Computed values

Compound	Symmetry	Functional	Theoretical band gap [eV]
orthorhombic Y$_3$Ir$_2$Al$_3$	Pnma, No. 62	r2SCAN	0.00
MgRhCuAg	F-43m	r2SCAN	0.00
trigonal K$_3$Lu(PO$_4$)$_2$	P$\bar{3}$, No. 147	HSE06	6.87
cubic NH$_4$F	P$\bar{4}$3m, No. 215	HSE06	8.93